DFT results

Formula, Space group, Method, Volume per atom [Å3/atom]
tetragonal Ir₅Ga₄Sn₂, P4/mmm, DFT-r2SCAN, 17